First-principles data

* intermetallic Ca₃ScMg₄ [P4/mmm, tetragonal]: r2SCAN meta-GGA average net Bader charge per Ca atom 1.19 e, average net Bader charge per Sc atom 0.78 e, average net Bader charge per Mg atom -1.09 e
* barium zinc iridium oxide (Ba₂ZnIrO₆) [Fm3̄m, cubic]: r2SCAN meta-GGA B/G 2.22, longitudinal sound velocity 5.34 km/s, sound velocity vT (shear mode) 2.83 km/s, vm 3.17 km/s, Debye characteristic temperature 398 K, theoretical minimum κL 1.1 W/(m·K)
* SbP4O12 [C2/c], 121Sb Mössbauer spectrum: r2SCAN meta-GGA Sb isomer shift δ (vs. InSb) -3.60 mm/s, electric quadrupole interaction parameter eQV_zz for antimony 4.79 mm/s, electric field gradient (EFG) Vzz at antimony nuclei -10.9 ×10²¹ V/m², η of the EFG at Sb 0.49
* LiNi2P2 [I4/mmm]: r2SCAN meta-GGA Bader volume averaged over Li sites 3.6 Å3, Bader volume averaged over Ni sites 12.2 Å3, Bader volume averaged over P sites 17.9 Å3